According to ωB97X-D3(BJ), gaseous VCl3(NiPr2) (name: trichloro(diisopropylamido)vanadium) has a distance from the V centre to the nearest ligand Cl atom of 2.156 angstrom, a longest centre–ligand distance r_max(V–Cl) of 2.177 angstrom, an interatomic distance d(V-N) of 1.765 angstrom, a θ_min(Cl–V–Cl) of 108 °, a maximum Cl-V-Cl angle of 116 ° and a narrowest Cl–V–N angle of 106 °.